Within r2SCAN, the (101) surface of Tm<sub>5</sub>Co<sub>2</sub>Au (I4/mcm) is found to have a surface energy of 1.2 J/m².